1. tetragonal ScRhGaAl4 (P4/mmm, no. 123), neutral rhodium vacancy defect, 28-atom supercell: r²SCAN electronic DOS in a window of about ±0.4 eV centered on the Fermi energy 0.311 states/eV per atom
2. tetragonal ScHfGa6 (P4/mmm, no. 123), neutral gallium vacancy defect (next to 8 Ga, 2 Hf and 2 Sc), relative to the pure elements, supercell of 32 atoms: SOGGA (remark: doubtful: it includes the strain energy of another functional's geometry) formation energy 0.99 eV
3. Pb3Mn3P2TeO14 (P321), N substituting for P, 1 in 4: r²SCAN+rVV10 (remark: not the ground state) total magnetization of the cell 30 μ_B, largest atomic spin magnetic moment 4.229 μ_B
4. orthorhombic Mn2Co3Si (Cmmm, no. 65): vdW-DF2 calculated band-gap energy 0.00 eV
5. orthorhombic Ca2SnSe4 (Pbam, no. 55): PBEsol isotropic shear modulus μ (Hill approximation) 25.13 GPa, VRH-averaged elastic modulus E 64.53 GPa, isotropic Poisson ratio (VRH) 0.284, polycrystalline longitudinal elastic wave velocity vl 4.167 km s⁻¹, isotropic aggregate VS 2.289 km s⁻¹, Debye temperature derived from elastic moduli 258.2 K
6. triclinic SrGe2O5 (P-1, no. 2), neutral germanium vacancy defect (site 3 of 3), 48-atom supercell: DD-r²SCANH (remark: doubtful) calculated largest Eg near the Fermi energy 4.062 eV
7. tetragonal Ti2Rh9Zn (P4/mmm, no. 123), neutral rhodium-on-titanium antisite defect, relative to the pure elements, supercell of 48 atoms: PBEsol formation energy 2.51 eV
8. tetragonal AcZn2VN4 (I-42m, no. 121), neutral nitrogen vacancy defect, 32-atom supercell: HSE06 (remark: doubtful) calculated largest Eg near the Fermi energy 0.981 eV
9. tetragonal ScTiNi2 (P4/mmm, no. 123), (1 1 0) face, 8.5 Å slab: HSE06 (remark: doubtful: it includes the strain energy of another functional's geometry) specific surface energy 1.42 J m-2
10. CaNiAl, thin (010)-oriented layer, thickness ≈ 8 Å, indices referred to the ordered cell, Co substituted for the outermost Ni: HSEsol (remark: doubtful: the result may owe much to the strain of another method's geometry) vacuum work function 2.94 eV
11. monoclinic Sb2AsS2 (C2/m, no. 12), substitutional zinc on the sulfur site (3-fold site), doped with 12.5% zinc: GW (G0W0@r²SCAN) calculated largest Eg near the Fermi energy 0.833 eV, calculated E_LUMO − E_HOMO 0.833 eV
12. cubic IrRhIn2 (Fm-3m, no. 225), (1 1 0) face, 9.1 Å slab: r²SCAN+SOC specific surface energy 1.21 J m-2
13. tetragonal NbPd9Ag2 (P4/mmm, no. 123), substitutional gold on the palladium site (site 1 of 4), 1 of 18 replaced: r²SCAN substitution energy 0.39 eV
14. monoclinic Tl2PbZrS4 (C2/c, no. 15), neutral thallium-on-zirconium antisite defect, 32-atom supercell: HSE06 calculated largest Eg near the Fermi energy 0.974 eV, calculated E_LUMO − E_HOMO 0.000 eV
15. Sc2AgGa2 (P4/mbm), neutral Sc vacancy, 30-atom cell, from the pure elements: PET-OMAD-S (machine-learned potential) formation energy 2.96 eV
16. hexagonal CrRu3 (P-6m2, no. 187), substitutional tungsten on the chromium site, 1 of 9 replaced: r²SCAN lattice parameter a 2.682 Å, lattice parameter c 8.459 Å, average nearest-neighbor distance at the 12-coordinate dopant site 2.684 Å, relative change in mean atomic volume 0.909 %
17. YBiO2I2, Br substituting for I (next to 1 Bi, 4 I, 4 O and 4 Y) in a sheet, 1 in 8: WC (remark: doubtful) VBM depth below vacuum 6.04 eV
18. monoclinic In7GaTe2Se6 (Pm, no. 6), substitutional antimony on the selenium site (site 6 of 6), 1 of 12 replaced: r²SCAN+D3(BJ) lattice parameter a 7.129 Å, b-axis lattice constant 4.109 Å, lattice parameter c 16.75 Å, average nearest-neighbor distance at the 3-coordinate dopant site 2.677 Å, relative change in mean atomic volume 0.746 %
19. tetragonal Au4Cu3 (I4/mmm, no. 139): r²SCAN+SOC (remark: doubtful: it includes the strain energy of another functional's geometry) formation energy from the elements -0.03 eV/atom
20. rhombohedral CoCu2Al4 (R-3m, no. 166), neutral aluminum-on-copper antisite defect, relative to the pure elements, supercell of 28 atoms: PBEsol formation energy 0.41 eV
21. tetragonal ZrSnSe4 (I-4, no. 82), substitutional niobium on the tin site, 1 of 5 replaced: r²SCAN lattice parameter a 5.977 Å, lattice parameter c 11.01 Å, average nearest-neighbor distance at the 4-coordinate dopant site 2.423 Å, relative change in mean atomic volume -0.562 %
22. Sn3Si4Ge7 (Imm2), neutral Si-on-Sn antisite (site 1 of 3), 28-atom cell: PBEsol electronic DOS in a window of about ±0.4 eV centered on the Fermi energy 0.065 states/eV per atom
23. monoclinic AsSe2 (C2/m, no. 12), 2D sheet, 2 ML: rVV10 hole conductivity effective mass (directional harmonic mean) 0.198 m_0
24. β-CsBiS2 (P21/c), (001) surface, 10.8 Å film: PBEsol+D3(BJ) (remark: doubtful: it includes the strain energy of another functional's geometry) specific surface energy 0.44 J m-2
25. cubic ScPtAgZn (F-43m, no. 216), (1 1 0) face, 6.8 Å slab: r²SCAN electronic DOS in a window of about ±0.2 eV centered on the Fermi energy 0.582 states/eV per atom
26. Ca2BeN2 (I4/mmm): r²SCAN lattice parameter a 3.552 Å, lattice parameter c 11.52 Å
27. monoclinic KCuH2 (C2/m, no. 12), neutral hydrogen vacancy defect (site 1 of 2), 32-atom supercell: PBEsol total magnetization of the cell 1 μ_B, largest atomic spin magnetic moment 0.028 μ_B
28. monoclinic Fe2P2O7 (ferrous pyrophosphate) (C2/m, no. 12), neutral oxygen vacancy defect (site 1 of 3), relative to the pure elements, supercell of 33 atoms: PBEsol formation energy 3.99 eV
29. hexagonal Mg7Ga4 (P-6m2, no. 187), substitutional tin on the gallium site (11-fold site), 1 of 12 replaced: PBEsol electronic DOS in a window of about ±0.4 eV centered on the Fermi energy 0.324 states/eV per atom
30. tetragonal Ir4RhAl5 (P4/mmm, no. 123): HSE06 calculated band-gap energy 0.00 eV
31. monoclinic Mn2CoPtNi8 (P2/m, no. 10): AM05 (remark: doubtful: it includes the strain energy of another functional's geometry) formation energy from the elements -0.03 eV/atom
32. monoclinic TiPt4Pd3Si8 (Pm, no. 6), substitutional cobalt on the platinum site (site 3 of 4), 1 of 8 replaced: PET-OMat-S (machine-learned potential) substitution energy 0.55 eV